Calculated properties

reaction CH4* → CH3* + H* on Si-terminated tetragonal MoSi2(112) precovered with 6.5 CH3 per nm², 1.24 nm² cell; harmonic transition-state theory on rev-vdW-DF2 (remark: this method missed its lab check on clean surfaces' barriers; the surface itself rearranges; the layer has a lower arrangement that the search missed; may include a further rebuilding of the surface); log10(k1/s⁻¹), forward step, T = 200 °C -9.9; log10(k1/s⁻¹), forward step, T = 300 °C -6.4; log10(k1/s⁻¹), forward step, T = 400 °C -3.9
amorphous In-Ga-Zn-O (In:Ga:Zn = 2:1:2), Zn atom (bonded to 4 O; 3.40 Å from the defect) at interstitial H (charge -1; as H on metal; nearest metals Ga at 1.6 Å, Ga at 1.9 Å, Zn at 3.1 Å, In at 3.1 Å and Ga at 3.4 Å); HSE06 on r²SCAN geometries (remark: such values missed their lab check; a learned potential made the glass; usually not the lowest form at this charge; includes a lasting rearrangement of the glass); C_Q (e²qQ/h) of ⁶⁷Zn 34.8 MHz